DFT results

nickel dioxide, S_O in a sheet, 1 of 24 replaced by HSE06 hybrid DFT (remark: doubtful) => electron affinity 6.29 eV
orthorhombic Zr4Hf4Sc3 in Immm, #71, (001) surface, 17.4 Å thick film by r2SCAN meta-GGA => surface energy γ 2.01 J/m^2